{"formula": "NbAs", "sg": "I41md", "case": "free-standing 0.68 nm thick (112) film, 6 atomic layers, unlike faces with the top one Nb-terminated, with 3.2 F atoms/nm² adsorbed in an ordered layer on the top face", "xc": "RPBE on rescaled r2SCAN geometries", "remark": "not checked against measurements", "adsorption energy per F atom relative to ½ F₂ (negative = bound, no ZPE) [eV]": -4.37}